At the DFT-PBEsol level, rhombohedral Co2Ni2Al3 (space group R-3m) (remark: doubtful) shows a shortest Co–neighbor distance in the first coordination shell of 2.452 Å. At the DFT-r2SCAN level, zinc-blende AlP shows a calculated direct gap Eg,dir of 3.908 eV. In the lab, it shows a smallest direct gap of 3.6 eV (cubic, 4.2 K, at Γ point). At the rev-vdW-DF2 level, hexagonal MoAsBr (space group P-6m2) shows a formation enthalpy of -0.07 eV per atom. According to DFT-PBE, tetragonal Mn2GaAlSn2 (space group P4mm) (collinear AFM, moments changing sign from one (100) plane to the next) has a N(E) within ~0.4 eV of EF of 0.620 states/eV per atom, a largest local spin magnetic moment μ_spin of 2.854 Bohr magnetons and a ΔE vs. FM start of 56.48 meV per Mn atom. At the PBE0@PBE level, orthorhombic Hf2GeSiO8 (space group Cmm2) shows a calculated E_gap of 5.43 eV. At the PET-MAD-S 1.6 (machine-learned potential) level, InCu3O2 (space group P2) (+2.4% uniaxial strain along [100]) shows an average volume per atom of 15.2 Å³/atom. At the DFT-r2SCAN level, a two-dimensional (2D) nanosheet of Sn2GeTe4Se2 shows a formation enthalpy of -0.10 eV per atom. At the DFT-PBE level, Y4As2Se3 (space group P-6m2) shows an elastic constant C44 of 13.94 GPa, a Poisson's ratio from the Hill-averaged bulk and shear moduli of 0.331, an isotropic aggregate VP of 4.160 km/s, a transverse sound velocity vt of the polycrystalline aggregate of 2.093 km/s and a θD^el of 230.2 K. At the rigid-ion Morse (force field) level, GeSn3O8 (space group Pmmm) shows an average volume per atom of 11.3 Å³/atom. At the DFT-PBE level, orthorhombic Os4CdB4Pb (space group Cmmm) (with the lattice vectors of Fe4CdB4Pb) shows a N(E) within ~0.2 eV of EF of 0.385 states/eV per atom. At the DFT-PBE level, trigonal Ti3Nb3Al2C4 (space group P3m1) (remark: doubtful: it includes the strain energy of another functional's geometry) shows a formation enthalpy of -0.73 eV per atom. At the PET-OMat-S (machine-learned potential) level, rhombohedral TaNbCN (space group R3m) shows a formation enthalpy of -0.82 eV per atom. At the DFT-PBEsol level, monoclinic HfZr3Cu2 (space group P2/m) (+1.5% shear deformation between [001] and [010]) shows a N(E) within ~0.4 eV of EF of 0.692 states/eV per atom. According to DFT-PBE, Mn2Fe2PdNi3 (space group Pmmm) (+0.75% uniaxial strain along [010]) has a longest Ni bond length in the first coordination shell of 2.697 Å and a ⟨ε⊥⟩ of -0.269 %. At the PBE+D3(BJ) level, trigonal PbSnP2 (space group P3m1) shows a formation enthalpy of 0.11 eV per atom. At the GW (G₀W₀@LDA) level, trigonal Sr3SiSe (space group P3m1) (P = 2 GPa) shows a calculated E_gap of 1.13 eV.